DFT results

## association complex formed by ReF6 and AlI3 in the gas phase before they exchange ligands to yield ReF5I and AlFI2, spin-1/2 state
ωB97X-D3(BJ) results
rhenium–fluorine distance for the bond that the reaction cleaves: 1.94 Å
rhenium-fluorine bond order from Mayer analysis for the bond that the reaction breaks: 0.65
aluminum–iodine distance for the bond that the reaction cleaves: 2.46 Å
aluminum-iodine bond order from Mayer analysis for the bond that the reaction breaks: 1.17
Re–I separation for the bond created by the reaction: 4.36 Å
MBO(Re–I) for the bond formed during the reaction: 0.04

## m-hafnia, magnesium-copper pair (Mg_{Hf}–Cu_{i}), charge -3, atom: O with 1 Cu at 2.01 Å, 2 Hf at 2.07 to 2.09 Å, 1 Mg at 2.09 Å and 1 O at 2.54 Å, 2.0 Å from the defect
r2SCAN ΔSCF results
remark: such values missed their lab check
O 1s core-level shift relative to the same site in the perfect crystal: -1.25 eV
O 1s core-level shift with respect to the site-averaged pristine bulk value: -1.50 eV
initial-state O 1s binding-energy shift with respect to the corresponding site in the pristine crystal: -0.92 eV
final-state contribution to the O 1s core-level shift relative to the same site in the perfect crystal: -0.33 eV

## amorphous InGaZnO_x (In/Ga/Zn molar ratio 2/3/1), Zn atom (bonded to 4 O; 3.26 Å from the defect) at an O vacancy holding one H (charge +1; as H on metal; the missing O was bonded to 2 In and 1 Ga; nearest metals Ga at 1.9 Å, In at 1.9 Å, In at 2.5 Å, Ga at 2.9 Å and Zn at 3.0 Å)
DFT (r2SCAN) results
remark: such values missed their lab check; a learned potential made the glass; the sign means little, as η is near 1
⁶⁷Zn quadrupolar coupling constant C_Q: 5.4 MHz
asymmetry ηQ of the quadrupole coupling tensor: 0.91

## zinc telluride (ZnTe), hydrogen in an interstitial position (H_{i}), total spin moment of 0 μB in the +1 charge state and 1 μB in the 0 charge state
hybrid DFT (HSE06) results
remark: one charge is never the lowest (negative U); such barriers missed their lab check, and real ones can be far lower
electron capture barrier Eb (classical, CCD, initial charge state q = +1): 0.00 eV
Marcus-theory energy barrier to electron capture, initial charge +1: 0.00 eV
classical hole capture barrier at charge 0 from the configuration coordinate diagram: 0.78 eV
ΔEb for h⁺ capture (Marcus), initial charge state 0: 0.27 eV

## amorphous InGaZnO_x (In/Ga/Zn molar ratio 1/2/1), O atom (bonded to 2 Ga and 1 Zn; 3.62 Å from the defect) at an O vacancy holding one H (charge -1; as H on metal; the missing O was bonded to 1 In, 1 Ga and 1 Zn; nearest metals Ga at 1.6 Å, Zn at 1.7 Å, In at 2.5 Å, Zn at 3.2 Å and Ga at 3.2 Å)
DFT (r2SCAN) results
remark: such values missed their lab check; a learned potential made the glass; metals trap two of the electrons, and in HSE06 such forms are almost never as stable as charge +1
nuclear quadrupole coupling constant C_Q of ¹⁷O: 5.59 MHz
asymmetry ηQ of the quadrupole coupling tensor: 0.34

## breaking of the Si-N bond in a cluster model of SiCN, SiF3-NHSi(CH3)3, on reaction with HF2⁻ in the aqueous phase, 3 additional explicit water molecules, 1 M etchant, associative mechanism
ωB97M-V/SMD//B3LYP-D4 results
remark: this method missed its lab check
electronic energy of the adduct (third intermediate) referenced to the infinitely separated reactants: -134.7 kJ mol⁻¹
electronic energy of the fourth transition state relative to the separated reactants (Si-N breaks and H transfer): -83.4 kJ/mol
electronic energy of the product complex relative to the isolated reactants: -166.0 kJ mol⁻¹

## hafnon (hafnium orthosilicate), silicon-vacancy pair (SiHf–VHf), global-minimum configuration found for each charge state
hybrid DFT (HSE06) results
remark: not checked against measurements
hydrostatic strain-induced shift in formation energy for charge state q = -2 at ΔV/V = -1.5%, with EF at the valence band maximum: 155 meV
hydrostatic strain-induced shift in formation energy for charge state q = -2 at ΔV/V = +1.5%, with EF at the valence band maximum: -237 meV
E_form(ε_biax = -2%) − E_form(ε_biax = 0), (001) plane, q = -2, EF = EV: -174 meV
E_form(ε_biax = +2%) − E_form(ε_biax = 0), (001) plane, q = -2, EF = EV: -358 meV
strain-induced shift in formation energy for the lowest-energy defect orientation, uniaxial stress along [100], -1% strain, q = -2, EF = E_VBM: -57 meV
strain-induced shift in formation energy for the lowest-energy defect orientation, uniaxial stress along [100], +1% strain, q = -2, EF = E_VBM: -99 meV

## alpha-AlF3 in R-3c, Ca on Al's site
DFT (r2SCAN) results
QTAIM charge of the Ca atom with the defect in the -1 charge state: 1.67 e